DFT results

[r²SCAN] Hf-Mn-Rh-Ir compound HfMnRhIr (space group F-43m): bulk modulus B0 = 202 GPa
[r²SCAN] zirconium ruthenium palladium antimonide (Zr2RuPdSb2) (space group I-42d): electron effective mass in the ab plane = 0.75 m₀, effective mass of electrons along the crystallographic c axis = 1.3 m₀
[r2SCAN+U+rVV10] indium aluminum vanadium chloride (InAlVCl6) (space group P-31c): mean atomic volume = 26.3 Å3/atom
[r²SCAN] tantalum niobium oxide (Ta2NbO6) (space group P42/mnm): electron effective mass in the ab plane = 1.2 m₀, effective mass of electrons along the crystallographic c axis = 2.0 m₀
[r²SCAN] Ru2CaGeAs (space group I4mm): unscreened Drude plasma energy = 3.72 eV, smallest principal value of unscreened ħω_p = 3.51 eV, lowest plasmon energy = 17.38 eV, absorptance averaged over the solar spectrum in the opaque limit = 54 %, VLT (10 nm film) = 31 %, spectral width of the hyperbolic regime = 0.00 eV
[r²SCAN] LiLa4RhO8 (space group Cmmm): mean local plus induced spin moment per Rh atom = 2 μB
[r2SCAN+rVV10] cadmium zinc selenide (CdZn2Se3) (space group Cc): number of electrons in occupied 4d states per Cd atom = 10, centre of gravity of the occupied Cd 4d states with respect to the top of the valence band = -7.97 eV, number of electrons in occupied 3d states per Zn atom = 10, centre of gravity of the occupied Zn 3d states with respect to the top of the valence band = -6.36 eV, number of electrons in occupied 4p states per Se atom = 5.2, centre of gravity of the occupied Se 4p states with respect to the top of the valence band = -2.36 eV
[r²SCAN] silver iridium oxide (AgIrO4) (space group P-1): average QTAIM charge of Ag = 0.95 e, average QTAIM charge of Ir = 2.10 e, average QTAIM charge of O = -0.76 e